First-principles data

N on O's site with added H near the interface of amorphous HfO2 on amorphous In3GaZn2O8 (6.4 Å into the amorphous In3GaZn2O8 from interface 1) was studied in HISS (remark: one site in one model; shallow levels aren't counted; the passivant doesn't stay bonded at the defect; includes a wider rearrangement of the stack; a more oxidized form may be more stable; its depth differs with its charge), where its stable charge state at the VBM of amorphous In₃GaZn₂O₈ equals 6 e.